Simulation summary

- Lu2Se3 [Fddd]: r2SCAN+rVV10 magnetic moment per atom 0.00 Bohr magnetons per atom